Relaxed structures from a DFT study of the reaction O-H* + Si2Cl6 + H2O → O-Si(SiCl3)Cl2* + HCl + H2O (first ligand exchange; SiCl3 = trichlorosilyl) on α-cristobalite SiO2(101) with 4.9 single silanols per nm²

They can include metastable forms, forms that only their symmetry keeps from distorting, and reference structures, such as a clean host or a free molecule. Many lattices were held, and may come from another functional. Learned potentials proposed many of the starting structures, and made any amorphous part.

A slab (6 Cl, 18 H, 65 O and 34 Si atoms), relaxed in r2SCAN+rVV10 with the first 40 atoms held:
123
Lattice="12.8567 0 0 -2.0524 12.6918 0 0 0 27.5" pbc="T T F"
H 7.08 2.814 6
H 3.353 5.987 6
H -0.375 9.16 6
H 8.755 12.333 6
H 1.73 0.184 6.474
H 10.859 3.357 6.474
H 7.132 6.53 6.474
H 3.405 9.703 6.474
O 5.86 1.102 7.332
O 2.133 4.275 7.332
O 11.262 7.448 7.332
O 7.535 10.621 7.332
Si 6.589 2.542 7.355
Si 2.862 5.715 7.355
Si -0.866 8.888 7.355
Si 8.264 12.061 7.355
Si 2.254 0.294 7.843
O 9.266 0.518 7.774
Si 11.383 3.467 7.843
O 5.539 3.691 7.774
Si 7.656 6.64 7.843
O 1.812 6.864 7.774
Si 3.929 9.813 7.843
O 10.942 10.037 7.774
O 0 2.816 7.898
O 9.129 5.989 7.898
O 5.402 9.162 7.898
O 1.675 12.335 7.898
Si 5.232 0.017 8.345
O 2.383 1.84 8.29
Si 1.505 3.19 8.345
O 11.512 5.013 8.29
Si 10.634 6.363 8.345
O 7.785 8.186 8.29
Si 6.907 9.536 8.345
O 4.058 11.358 8.29
O 7.806 2.577 8.414
O 4.078 5.75 8.414
O 0.351 8.923 8.414
O 9.48 12.096 8.414
Si 9.105 1.724 8.84
Si 5.376 4.891 8.847
O 10.412 2.673 8.866
O 6.681 5.845 8.866
Si 1.651 8.066 8.853
O 2.954 9.02 8.867
Si 10.775 11.238 8.854
O -0.772 12.186 8.868
O 5.282 0.621 9.84
O 1.563 3.792 9.842
O 10.693 6.985 9.832
O 6.903 10.174 9.832
O 8.886 1.159 10.328
O 5.16 4.296 10.332
O 1.461 7.494 10.351
O 10.527 10.686 10.353
O 9.298 5.266 11.228
Si 4.661 0.344 11.3
O 0.213 2.062 11.286
Si 0.962 3.498 11.308
Si 10.077 6.685 11.29
O 5.571 8.444 11.273
Si 6.306 9.889 11.305
O 1.801 11.629 11.275
O 3.628 1.542 11.64
O 9.036 7.863 11.65
O -0.083 4.674 11.664
O 5.258 11.035 11.738
Si 9.439 1.308 11.834
Si 5.738 4.462 11.832
O 10.908 0.644 11.943
O 7.21 3.814 11.946
Si 1.976 7.648 11.878
O -0.304 10.164 11.937
Si 11.073 10.803 11.872
O 3.46 7.033 12.049
O 5.859 6.017 12.242
O 9.589 2.853 12.308
Si 8.728 4.221 12.325
O 2.07 9.202 12.33
Si 1.206 10.565 12.339
O 5.809 0.341 12.431
Si 12.417 1.039 12.354
O 2.131 3.508 12.429
O 11.245 6.678 12.406
Si 5.002 7.381 12.354
O 7.514 9.899 12.378
O -1.658 12.343 12.369
O 8.42 0.529 12.788
Si 3.472 2.676 12.784
O 4.746 3.672 12.837
Si -0.293 5.819 12.795
O 0.966 6.836 12.834
Si 8.797 9.004 12.774
O 10.088 9.98 12.856
Si 5.103 12.217 12.852
O 12.495 1.817 13.788
O 8.833 4.978 13.764
O 5.115 7.99 13.865
O 1.322 11.143 13.86
H 1.117 12.069 14.04
O 3.309 1.935 14.225
O -0.508 5.13 14.245
H 6.005 8.154 14.207
O 8.425 8.308 14.197
H -0.308 4.187 14.295
H 8.778 7.423 14.352
O 5.06 11.716 14.367
H 12.038 1.421 14.537
H 9.109 4.468 14.533
H 4.432 11.019 14.714
H 3.808 9.081 14.815
H 3.991 2.104 14.881
H 2.616 10.079 14.901
Cl 7.256 2.213 15.268
O 3.478 9.862 15.288
Cl 9.949 0.147 15.559
Si 8.437 1.119 16.527
Cl 10.498 3.963 16.627
Cl 5.28 12.511 17.606
Si 9.484 2.694 17.881
Cl 8.133 3.764 18.954
Cl 10.817 1.816 19.135

A slab (6 Cl, 18 H, 65 O and 34 Si atoms), relaxed in r2SCAN+rVV10 with the first 40 atoms held:
123
Lattice="12.8567 0 0 -2.0524 12.6918 0 0 0 27.5" pbc="T T F"
H 7.08 2.814 6
H 3.353 5.987 6
H -0.375 9.16 6
H 8.755 12.333 6
H 1.73 0.184 6.474
H 10.859 3.357 6.474
H 7.132 6.53 6.474
H 3.405 9.703 6.474
O 5.86 1.102 7.332
O 2.133 4.275 7.332
O 11.262 7.448 7.332
O 7.535 10.621 7.332
Si 6.589 2.542 7.355
Si 2.862 5.715 7.355
Si -0.866 8.888 7.355
Si 8.264 12.061 7.355
Si 2.254 0.294 7.843
O 9.266 0.518 7.774
Si 11.383 3.467 7.843
O 5.539 3.691 7.774
Si 7.656 6.64 7.843
O 1.812 6.864 7.774
Si 3.929 9.813 7.843
O 10.942 10.037 7.774
O 0 2.816 7.898
O 9.129 5.989 7.898
O 5.402 9.162 7.898
O 1.675 12.335 7.898
Si 5.232 0.017 8.345
O 2.383 1.84 8.29
Si 1.505 3.19 8.345
O 11.512 5.013 8.29
Si 10.634 6.363 8.345
O 7.785 8.186 8.29
Si 6.907 9.536 8.345
O 4.058 11.358 8.29
O 7.806 2.577 8.414
O 4.078 5.75 8.414
O 0.351 8.923 8.414
O 9.48 12.096 8.414
Si 9.108 1.726 8.834
Si 5.377 4.893 8.846
Si 1.65 8.065 8.846
O 10.412 2.675 8.867
O 6.679 5.849 8.867
O 2.953 9.022 8.871
Si 10.776 11.237 8.859
O -0.77 12.185 8.869
O 5.289 0.611 9.843
O 10.701 6.987 9.83
O 6.871 10.191 9.833
O 1.561 3.777 9.852
O 8.892 1.144 10.313
O 5.159 4.31 10.333
O 1.455 7.468 10.334
O 10.548 10.678 10.361
O 9.289 5.285 11.233
Si 4.639 0.347 11.29
O 0.223 2.044 11.302
Si 0.97 3.48 11.327
Si 10.088 6.689 11.291
O 5.552 8.451 11.258
Si 6.311 9.885 11.317
O 1.761 11.64 11.267
O 3.64 1.563 11.624
O 9.055 7.873 11.645
O -0.069 4.662 11.687
Si 9.468 1.336 11.806
Si 5.749 4.457 11.831
O 10.913 0.634 11.928
O 7.218 3.806 11.918
Si 1.974 7.618 11.855
Si 11.069 10.797 11.892
O 5.273 11.009 11.852
O 3.461 7.007 12.032
O -0.305 10.154 11.995
O 9.624 2.88 12.248
O 5.878 6.021 12.249
Si 8.729 4.225 12.322
Si 5 7.364 12.32
O 2.1 9.184 12.271
Si 1.219 10.537 12.313
O 5.779 0.295 12.431
Si 12.416 1.03 12.375
O 11.259 6.675 12.402
O 7.523 9.874 12.37
O -1.655 12.333 12.381
O 2.133 3.486 12.456
O 8.409 0.602 12.759
Si 3.487 2.672 12.803
O 4.744 3.69 12.828
Si -0.288 5.81 12.813
O 0.971 6.837 12.835
Si 8.805 8.99 12.788
Si 5.119 12.285 12.845
O 10.09 9.97 12.873
O 12.477 1.798 13.803
O 8.818 4.947 13.771
O 5.099 8.015 13.834
O 1.465 11.046 13.857
H 1.23 11.945 14.124
O 3.379 1.915 14.233
H 5.993 8.092 14.208
O 8.399 8.273 14.188
O -0.495 5.164 14.275
H -0.364 4.213 14.366
H 8.786 7.408 14.372
O 5.061 11.845 14.425
H 11.931 1.481 14.533
H 8.994 4.388 14.542
H 4.046 9.108 14.459
H 2.742 10.158 14.543
H 4.185 1.933 14.769
H 4.259 10.721 14.79
O 3.621 9.888 14.927
Cl 6.662 1.805 15.172
Cl 7.733 11.854 15.208
Si 7.888 0.051 15.745
Cl 10.193 2.867 15.923
Si 9.082 1.551 17.136
Cl 4.908 11.681 17.262
Cl 7.926 2.748 18.326
Cl 10.461 0.663 18.357

A slab (6 Cl, 18 H, 65 O and 34 Si atoms), relaxed in r2SCAN+rVV10 with the first 40 atoms held:
123
Lattice="12.8567 0 0 -2.0524 12.6918 0 0 0 27.5" pbc="T T F"
H 7.08 2.814 6
H 3.353 5.987 6
H -0.375 9.16 6
H 8.755 12.333 6
H 1.73 0.184 6.474
H 10.859 3.357 6.474
H 7.132 6.53 6.474
H 3.405 9.703 6.474
O 5.86 1.102 7.332
O 2.133 4.275 7.332
O 11.262 7.448 7.332
O 7.535 10.621 7.332
Si 6.589 2.542 7.355
Si 2.862 5.715 7.355
Si -0.866 8.888 7.355
Si 8.264 12.061 7.355
Si 2.254 0.294 7.843
O 9.266 0.518 7.774
Si 11.383 3.467 7.843
O 5.539 3.691 7.774
Si 7.656 6.64 7.843
O 1.812 6.864 7.774
Si 3.929 9.813 7.843
O 10.942 10.037 7.774
O 0 2.816 7.898
O 9.129 5.989 7.898
O 5.402 9.162 7.898
O 1.675 12.335 7.898
Si 5.232 0.017 8.345
O 2.383 1.84 8.29
Si 1.505 3.19 8.345
O 11.512 5.013 8.29
Si 10.634 6.363 8.345
O 7.785 8.186 8.29
Si 6.907 9.536 8.345
O 4.058 11.358 8.29
O 7.806 2.577 8.414
O 4.078 5.75 8.414
O 0.351 8.923 8.414
O 9.48 12.096 8.414
Si 9.115 1.727 8.84
Si 1.649 8.06 8.841
O 10.409 2.686 8.865
Si 5.373 4.889 8.854
O 6.678 5.846 8.866
O 2.95 9.022 8.869
Si 10.779 11.237 8.855
O -0.77 12.187 8.866
O 1.543 3.885 9.791
O 10.688 6.985 9.832
O 6.877 10.191 9.835
O 5.228 0.597 9.858
O 8.984 1.145 10.335
O 5.161 4.3 10.343
O 1.452 7.407 10.302
O 10.57 10.668 10.353
O 0.346 2.081 11.228
Si 0.98 3.571 11.263
O 9.282 5.318 11.281
Si 10.093 6.717 11.306
O 5.598 8.438 11.267
Si 6.334 9.88 11.323
Si 4.682 0.397 11.367
O 1.846 11.677 11.484
O -0.131 4.672 11.661
O 9.079 7.92 11.661
Si 9.577 1.349 11.827
O 3.684 1.595 11.755
Si 5.753 4.44 11.845
Si 2.007 7.571 11.806
O 7.224 3.782 11.919
Si -1.709 10.811 11.861
O 5.275 10.984 11.87
O 11.061 0.761 12.013
O 3.496 6.954 11.967
O -0.245 10.127 11.953
O 5.921 6.007 12.238
O 2.165 9.14 12.158
O 9.629 2.896 12.277
O 2.203 3.708 12.298
Si 8.722 4.23 12.336
Si 5.02 7.334 12.296
O -1.521 12.356 12.292
O 5.938 0.423 12.39
Si 12.606 1.08 12.361
O 11.272 6.717 12.408
O 7.55 9.918 12.378
Si 1.269 10.468 12.38
O 8.576 0.501 12.757
Si 3.425 2.792 12.831
Si -0.285 5.825 12.797
O 1.003 6.815 12.807
Si 8.854 9.056 12.789
Si 5.201 12.297 12.813
O 4.768 3.704 12.887
O 10.138 10.037 12.861
O -0.082 1.784 13.815
O 8.798 4.933 13.8
O 5.085 7.972 13.82
O 1.435 10.712 13.984
H 0.826 1.83 14.167
H 5.966 8.014 14.224
O 8.463 8.382 14.216
O 2.901 2.253 14.251
H -0.398 4.226 14.35
O -0.488 5.181 14.261
H 4.029 9.042 14.429
O 5.103 11.886 14.415
H 8.944 7.592 14.485
H 2.593 10.042 14.505
H 1.573 11.592 14.487
H 8.798 4.35 14.566
H 3.446 1.613 14.782
O 3.537 9.774 14.911
H 4.091 10.6 14.851
Cl 7.323 2.123 15.261
Cl 4.416 0.134 15.65
Si 7.698 0.145 15.668
Cl 7.678 12.585 15.684
Si 4.898 12.367 17.858
Cl 3.902 10.607 18.028
Cl 5.882 1.217 18.618
Cl 6.591 12.203 18.989

A slab (6 Cl, 18 H, 65 O and 34 Si atoms), relaxed in r2SCAN+rVV10 with the first 40 atoms held:
123
Lattice="12.8567 0 0 -2.0524 12.6918 0 0 0 27.5" pbc="T T F"
H 7.08 2.814 6
H 3.353 5.987 6
H -0.375 9.16 6
H 8.755 12.333 6
H 1.73 0.184 6.474
H 10.859 3.357 6.474
H 7.132 6.53 6.474
H 3.405 9.703 6.474
O 5.86 1.102 7.332
O 2.133 4.275 7.332
O 11.262 7.448 7.332
O 7.535 10.621 7.332
Si 6.589 2.542 7.355
Si 2.862 5.715 7.355
Si -0.866 8.888 7.355
Si 8.264 12.061 7.355
Si 2.254 0.294 7.843
O 9.266 0.518 7.774
Si 11.383 3.467 7.843
O 5.539 3.691 7.774
Si 7.656 6.64 7.843
O 1.812 6.864 7.774
Si 3.929 9.813 7.843
O 10.942 10.037 7.774
O 0 2.816 7.898
O 9.129 5.989 7.898
O 5.402 9.162 7.898
O 1.675 12.335 7.898
Si 5.232 0.017 8.345
O 2.383 1.84 8.29
Si 1.505 3.19 8.345
O 11.512 5.013 8.29
Si 10.634 6.363 8.345
O 7.785 8.186 8.29
Si 6.907 9.536 8.345
O 4.058 11.358 8.29
O 7.806 2.577 8.414
O 4.078 5.75 8.414
O 0.351 8.923 8.414
O 9.48 12.096 8.414
Si 9.113 1.725 8.838
Si 10.767 11.234 8.849
O 10.41 2.683 8.863
Si 5.379 4.891 8.854
O 6.679 5.85 8.866
Si 1.651 8.07 8.855
O 2.958 9.019 8.869
O -0.773 12.178 8.87
O 1.553 3.816 9.831
O 10.681 7.014 9.818
O 6.908 10.17 9.83
O 5.271 0.584 9.867
O 8.951 1.138 10.324
O 5.194 4.302 10.347
O 10.442 10.646 10.315
O 1.47 7.527 10.373
O 0.202 2.045 11.217
O 9.237 5.304 11.175
Si 4.649 0.298 11.335
Si 0.931 3.488 11.282
Si 10.025 6.714 11.257
O 5.544 8.467 11.288
Si 6.311 9.898 11.299
O 1.83 11.562 11.298
O -0.131 4.65 11.647
O 8.991 7.89 11.634
O 3.633 1.497 11.701
O 5.283 11.073 11.71
Si 9.487 1.369 11.831
O -0.343 10.087 11.757
Si 11.047 10.761 11.809
Si 5.711 4.465 11.875
Si 1.926 7.645 11.917
O 10.937 0.712 12.056
O 7.198 3.872 12.067
O 3.428 7.102 12.15
O 9.625 2.929 12.215
O -1.63 12.305 12.244
Si 12.493 1.018 12.35
Si 8.737 4.272 12.328
O 5.798 6.03 12.28
Si 1.08 10.569 12.339
O 2.102 3.515 12.397
O 11.195 6.689 12.373
Si 4.99 7.413 12.386
O 7.503 9.924 12.382
O 5.787 0.279 12.496
O 1.973 9.189 12.457
O 8.393 0.646 12.756
Si 3.418 2.664 12.81
O 4.7 3.654 12.834
Si -0.369 5.799 12.763
O 0.923 6.776 12.834
Si 8.781 9.021 12.776
O 10.091 9.966 12.845
Si 5.152 12.257 12.805
O -0.155 1.698 13.813
O 8.93 4.974 13.785
O 0.833 11.208 13.777
O 5.172 8.062 13.886
H 2.545 9.257 14.105
H 0.706 1.561 14.232
H 9.81 4.887 14.178
O -0.743 5.124 14.193
H 6.082 8.172 14.208
O 8.369 8.319 14.185
O 3.078 2.052 14.269
O 5.239 11.632 14.307
H -0.349 4.269 14.402
H 8.734 7.446 14.373
H 1.475 11.518 14.462
H 3.688 1.448 14.712
H 3.945 8.947 14.766
O 3.021 9.249 14.972
Cl 8.065 12.003 15.175
H 2.964 10.265 15.417
Si 6.066 12.182 15.605
Cl 7.705 1.457 15.949
Cl 2.67 11.833 16.001
Cl 5.286 9.036 17.17
Si 5.813 10.972 17.604
Cl 7.639 10.905 18.506
Cl 4.519 11.767 18.938

A slab (6 Cl, 18 H, 65 O and 34 Si atoms), relaxed in r2SCAN+rVV10 with the first 40 atoms held:
123
Lattice="12.8567 0 0 -2.0524 12.6918 0 0 0 27.5" pbc="T T F"
H 7.08 2.814 6
H 3.353 5.987 6
H -0.375 9.16 6
H 8.755 12.333 6
H 1.73 0.184 6.474
H 10.859 3.357 6.474
H 7.132 6.53 6.474
H 3.405 9.703 6.474
O 5.86 1.102 7.332
O 2.133 4.275 7.332
O 11.262 7.448 7.332
O 7.535 10.621 7.332
Si 6.589 2.542 7.355
Si 2.862 5.715 7.355
Si -0.866 8.888 7.355
Si 8.264 12.061 7.355
Si 2.254 0.294 7.843
O 9.266 0.518 7.774
Si 11.383 3.467 7.843
O 5.539 3.691 7.774
Si 7.656 6.64 7.843
O 1.812 6.864 7.774
Si 3.929 9.813 7.843
O 10.942 10.037 7.774
O 0 2.816 7.898
O 9.129 5.989 7.898
O 5.402 9.162 7.898
O 1.675 12.335 7.898
Si 5.232 0.017 8.345
O 2.383 1.84 8.29
Si 1.505 3.19 8.345
O 11.512 5.013 8.29
Si 10.634 6.363 8.345
O 7.785 8.186 8.29
Si 6.907 9.536 8.345
O 4.058 11.358 8.29
O 7.806 2.577 8.414
O 4.078 5.75 8.414
O 0.351 8.923 8.414
O 9.48 12.096 8.414
Si 9.11 1.723 8.845
O 10.409 2.68 8.864
Si 5.377 4.89 8.855
O 6.678 5.849 8.866
Si 1.648 8.066 8.851
O 2.956 9.016 8.87
Si 10.776 11.237 8.853
O -0.772 12.187 8.867
O 5.269 0.637 9.833
O 1.556 3.837 9.82
O 10.666 7.008 9.823
O 6.889 10.157 9.84
O 8.949 1.142 10.34
O 5.191 4.3 10.349
O 1.432 7.492 10.348
O 10.536 10.672 10.346
O 0.175 2.101 11.209
O 9.209 5.344 11.226
Si 4.628 0.371 11.287
Si 0.909 3.543 11.262
Si 10.012 6.749 11.271
Si 6.291 9.927 11.321
O 1.826 11.63 11.273
O 5.518 8.503 11.359
O 3.589 1.562 11.619
O -0.153 4.712 11.604
O 9.008 7.955 11.635
O 5.266 11.117 11.707
Si 9.474 1.376 11.854
Si 5.69 4.48 11.881
Si 1.929 7.662 11.875
Si 11.09 10.83 11.861
O -0.299 10.174 11.956
O 10.937 0.746 12.094
O 7.171 3.879 12.094
O 3.404 7.032 12.074
O 9.591 2.941 12.226
O 5.791 6.046 12.272
O 2.039 9.203 12.334
O -1.611 12.385 12.278
O 5.799 0.428 12.405
Si 12.489 1.086 12.36
O 2.07 3.584 12.39
Si 8.709 4.288 12.357
O 11.188 6.73 12.385
Si 4.939 7.407 12.398
O 7.491 9.969 12.398
Si 1.209 10.597 12.364
Si -0.373 5.837 12.749
O 8.419 0.613 12.803
Si 3.374 2.694 12.76
O 4.657 3.68 12.837
O 0.931 6.805 12.834
Si 8.788 9.082 12.783
Si 5.095 12.317 12.777
O 10.078 10.055 12.856
O -0.153 1.804 13.809
O 8.899 4.959 13.828
O 1.334 11.363 13.786
O 4.979 7.974 13.93
H 0.741 1.742 14.177
O 3.016 1.987 14.181
H 9.783 4.891 14.214
O -0.69 5.12 14.174
O 8.42 8.382 14.201
H -0.402 4.204 14.282
H 5.839 8.177 14.321
O 4.947 11.724 14.282
H 3.402 1.119 14.358
H 8.811 7.523 14.395
H 2.174 6.698 14.551
H 1.106 10.817 14.564
H 3.393 7.59 14.922
O 2.549 7.235 15.264
H 1.492 8.231 15.488
Cl 0.38 9.048 15.661
Si 5.492 12.128 15.753
Cl 7.69 1.464 15.936
Cl 7.314 11.272 16.05
Cl 2.178 12.283 17.011
Cl 3.793 9.384 17.316
Si 3.988 11.409 17.369
Cl 4.637 11.973 19.208

A slab (6 Cl, 18 H, 65 O and 34 Si atoms), relaxed in r2SCAN+rVV10 with the first 40 atoms held:
123
Lattice="12.8567 0 0 -2.0524 12.6918 0 0 0 27.5" pbc="T T F"
H 7.08 2.814 6
H 3.353 5.987 6
H -0.375 9.16 6
H 8.755 12.333 6
H 1.73 0.184 6.474
H 10.859 3.357 6.474
H 7.132 6.53 6.474
H 3.405 9.703 6.474
O 5.86 1.102 7.332
O 2.133 4.275 7.332
O 11.262 7.448 7.332
O 7.535 10.621 7.332
Si 6.589 2.542 7.355
Si 2.862 5.715 7.355
Si -0.866 8.888 7.355
Si 8.264 12.061 7.355
Si 2.254 0.295 7.843
O 9.267 0.518 7.773
Si 11.383 3.467 7.843
O 5.539 3.691 7.773
Si 7.656 6.64 7.843
O 1.812 6.864 7.773
Si 3.929 9.813 7.843
O 10.941 10.037 7.773
O 0 2.816 7.898
O 9.129 5.989 7.898
O 5.402 9.162 7.898
O 1.675 12.335 7.898
Si 5.232 0.017 8.345
O 2.383 1.84 8.29
Si 1.505 3.19 8.345
O 11.512 5.013 8.29
Si 10.634 6.363 8.345
O 7.785 8.186 8.29
Si 6.907 9.536 8.345
O 4.058 11.358 8.29
O 7.806 2.577 8.414
O 4.078 5.75 8.414
O 0.351 8.923 8.414
O 9.481 12.096 8.414
Si 1.643 8.062 8.848
Si 9.108 1.722 8.852
O 10.409 2.678 8.864
Si 5.378 4.893 8.854
O 6.68 5.851 8.865
O 2.955 9.011 8.869
Si 10.783 11.239 8.851
O -0.772 12.196 8.866
O 5.259 0.647 9.833
O 1.544 3.839 9.818
O 10.667 7.016 9.819
O 6.905 10.129 9.849
O 1.363 7.468 10.32
O 8.941 1.154 10.355
O 5.201 4.316 10.353
O 10.605 10.664 10.351
O 0.112 2.138 11.208
O 9.211 5.345 11.214
Si 4.622 0.38 11.291
Si 0.878 3.565 11.255
Si 10.013 6.751 11.262
Si 6.291 9.925 11.328
O 1.832 11.631 11.263
O 5.5 8.522 11.421
O 3.578 1.563 11.644
O -0.164 4.748 11.598
O 8.999 7.955 11.628
O 5.305 11.156 11.666
Si 1.931 7.617 11.826
Si 9.437 1.379 11.881
Si 5.675 4.523 11.889
O 3.393 6.944 11.88
Si -1.724 10.87 11.871
O 10.904 0.754 12.134
O 7.156 3.916 12.129
O -0.261 10.239 12.088
O 2.099 9.174 12.224
O 9.555 2.947 12.259
O 5.779 6.077 12.303
O -1.617 12.432 12.259
O 5.783 0.423 12.419
Si 12.456 1.117 12.364
O 2.036 3.58 12.382
Si 8.699 4.312 12.36
O 11.174 6.755 12.387
Si 4.851 7.403 12.411
O 7.5 9.97 12.412
Si 1.294 10.565 12.369
Si -0.374 5.873 12.746
Si 8.824 9.106 12.747
O 8.388 0.618 12.839
Si 3.355 2.723 12.757
O 4.635 3.707 12.823
O 0.912 6.847 12.827
O 10.091 10.094 12.838
Si 5.075 12.297 12.797
O -0.168 1.813 13.822
O 8.916 5.024 13.816
O 4.671 7.913 13.919
O 1.496 11.191 13.857
H 0.74 1.77 14.16
O 2.981 2.075 14.204
H 9.824 4.991 14.155
O -0.742 5.152 14.161
O 8.582 8.421 14.218
H 2.395 11.167 14.213
H -0.389 4.265 14.305
H 8.635 7.456 14.261
O 4.796 11.644 14.255
H 5.296 8.47 14.421
H 3.521 1.354 14.548
H 5.422 10.964 14.579
H 7.214 9.219 15.033
Cl 6.637 2.508 15.117
O 6.33 9.569 15.279
Cl 9.582 0.127 15.939
H 6.307 9.635 16.241
Cl 4.729 0.171 16.531
Si 6.297 1.451 16.806
Si 8.246 0.304 17.451
Cl 5.682 11.132 18.143
Cl 5.787 2.722 18.31
Cl 9.125 1.313 18.98

A slab (6 Cl, 18 H, 65 O and 34 Si atoms), relaxed in r2SCAN+rVV10 with the first 40 atoms held:
123
Lattice="12.8567 0 0 -2.0524 12.6918 0 0 0 27.5" pbc="T T F"
H 7.08 2.814 6
H 3.353 5.987 6
H -0.375 9.16 6
H 8.755 12.333 6
H 1.73 0.184 6.474
H 10.859 3.357 6.474
H 7.132 6.53 6.474
H 3.405 9.703 6.474
O 5.86 1.102 7.332
O 2.133 4.275 7.332
O 11.262 7.448 7.332
O 7.535 10.621 7.332
Si 6.589 2.542 7.355
Si 2.862 5.715 7.355
Si -0.866 8.888 7.355
Si 8.264 12.061 7.355
Si 2.254 0.295 7.843
O 9.267 0.518 7.773
Si 11.383 3.467 7.843
O 5.539 3.691 7.773
Si 7.656 6.64 7.843
O 1.812 6.864 7.773
Si 3.929 9.813 7.843
O 10.941 10.037 7.773
O 0 2.816 7.898
O 9.129 5.989 7.898
O 5.402 9.162 7.898
O 1.675 12.335 7.898
Si 5.232 0.017 8.345
O 2.383 1.84 8.29
Si 1.505 3.19 8.345
O 11.512 5.013 8.29
Si 10.634 6.363 8.345
O 7.785 8.186 8.29
Si 6.907 9.536 8.345
O 4.058 11.358 8.29
O 7.806 2.577 8.414
O 4.078 5.75 8.414
O 0.351 8.923 8.414
O 9.481 12.096 8.414
Si 9.108 1.723 8.849
Si 1.644 8.063 8.849
O 10.409 2.678 8.864
Si 5.377 4.892 8.857
O 6.68 5.848 8.865
O 2.955 9.011 8.869
Si 10.784 11.24 8.851
O -0.772 12.196 8.866
O 5.269 0.652 9.828
O 1.548 3.838 9.819
O 10.657 7.007 9.825
O 6.906 10.126 9.851
O 1.366 7.48 10.327
O 8.937 1.158 10.351
O 5.189 4.317 10.357
O 10.609 10.67 10.355
O 0.105 2.144 11.204
O 9.208 5.336 11.234
O 1.823 11.622 11.23
Si 4.615 0.371 11.272
Si 0.882 3.565 11.255
Si 10.01 6.743 11.273
Si 6.285 9.912 11.325
O 5.518 8.495 11.416
O 3.563 1.55 11.613
O -0.155 4.752 11.598
O 8.999 7.95 11.644
O 5.279 11.128 11.657
Si 1.927 7.628 11.837
Si 9.425 1.371 11.88
Si 5.662 4.502 11.898
O 3.389 6.957 11.898
Si -1.732 10.881 11.878
O 10.896 0.753 12.126
O 7.147 3.901 12.117
O -0.266 10.257 12.11
O 2.089 9.184 12.247
O 9.54 2.933 12.282
O 5.758 6.053 12.329
O -1.626 12.443 12.27
O 5.765 0.411 12.409
Si 12.444 1.127 12.361
O 2.039 3.571 12.385
Si 8.684 4.301 12.374
O 11.174 6.748 12.394
Si 4.856 7.397 12.419
O 7.491 9.969 12.414
Si 1.293 10.582 12.364
Si 3.349 2.69 12.747
O 8.371 0.588 12.813
O 4.635 3.665 12.832
Si -0.371 5.87 12.752
O 0.909 6.855 12.834
Si 8.817 9.109 12.753
O 10.082 10.103 12.839
Si 5.053 12.276 12.784
O -0.186 1.839 13.814
O 8.88 5.016 13.83
O 1.523 11.255 13.831
O 4.691 7.929 13.923
H 0.722 1.796 14.154
O 2.982 1.986 14.171
H 9.763 4.932 14.218
O -0.713 5.136 14.165
O 8.572 8.44 14.23
H 2.421 11.184 14.187
O 4.76 11.631 14.24
H -0.406 4.226 14.27
H 8.643 7.478 14.291
H 3.381 1.127 14.353
H 5.316 8.491 14.415
H 5.396 10.984 14.606
H 7.219 9.268 15.077
O 6.337 9.617 15.328
Cl 10.027 0.172 15.508
Cl 7.328 2.2 15.465
H 6.306 9.63 16.29
Si 8.615 1.129 16.61
Cl 10.689 3.992 16.868
Cl 5.529 12.44 17.702
Si 9.73 2.609 18.017
Cl 11.101 1.605 19.134
Cl 8.41 3.545 19.248
